Formula & Symmetry & System & Theory & Remark & Result \\
\hline
CdZnO2 & P4/mmm & - & rev-vdW-DF2 & - & electronic DOS g(E_F) 0.097 states/eV per atom \\
Al₂CS & R3̄m & - & PBEsol & - & electronic DOS g(E_F) 0.026 states/eV per atom \\
AuSn & P6₃/mmc & - & r2SCAN+SOC & - & electronic DOS g(E_F) 0.389 states/eV per atom \\
CoNi₃Sn₄ & R3 & - & PBEsol & - & electronic DOS g(E_F) 0.565 states/eV per atom \\
Ge₂PbSi & P3m1 & -1.5% (0001) biaxial strain & r2SCAN & - & electronic DOS g(E_F) 0.214 states/eV per atom \\
rock-salt TaC & Fm-3m & - & revPBE & - & electronic DOS g(E_F) 0.331 states/eV per atom; average band velocity magnitude at E_F 9.469 10⁵ m/s \\
CoPd₃Si₄ & Pm & +2.4% (001) biaxial strain & AM05 & - & electronic DOS g(E_F) 0.273 states/eV per atom \\
AlIn₂S₂Te₂ & P3m1 & - & optB88-vdW & - & electronic DOS g(E_F) 0.418 states/eV per atom \\
LaO₆TiY₂ & P3m1 & at the lattice parameters of LaLuY₂O₆ & PBE & - & electronic DOS g(E_F) 0.286 states/eV per atom; near-E_F spin polarization 100 %; largest atomic spin magnetic moment 0.882 μ_B \\
O₆Pb₂TaTi & Fm3̄m & - & LDA & - & electronic DOS g(E_F) 0.269 states/eV per atom \\
NbS₂Se₂Sn & P6̄m2 & at 6 GPa & TPSS & doubtful & electronic DOS g(E_F) 0.437 states/eV per atom \\
IPZn₂ & P6̄m2 & at 0.5 GPa & revPBE & - & electronic DOS g(E_F) 0.178 states/eV per atom; average band velocity magnitude at E_F 4.373 10⁵ m/s \\